Calculated properties

Formula; Symmetry; System; Method; Remark; Substitution energy [eV]
Ba2Zn3In2; C2/m; Ga substituting for Zn (4-fold site), 1 in 12; DFT-PBEsol; -; -0.4
tetragonal Y2GaSi2; P4/mbm; Cu-on-Ga substitution (Cu_Ga), 1 in 6; r2SCAN+rVV10; doubtful; 0.2